With DFT (LDA), we obtain for tetragonal rubidium cadmium titanium oxide (Rb2CdTiO4) (space group I-4) a heat of formation of -2.28 eV per atom.